Task: estimate the DFT-PBEsol result for randomly distributed substitutional Si on Al sites in Al₃Sc (Pm-3m) (2.9 per 100 lattice sites, or 4% of the Al sites).
Answer: DOS at EF 0.35 states/(eV atom)